DFT results

| Compound | Symmetry | Theory | ρ_calc [g/cm3] | Decomposition energy ΔE_d (compound minus competing phases) [meV per atom] | Cohesive energy per atom [eV/atom] | Density of states at the Fermi energy [per eV per atom] |
|---|---|---|---|---|---|---|
| cubic Mn₃Pd | Pm3̄n | r2SCAN meta-GGA | 7.64 | 25 | 3.69 | 0.44 |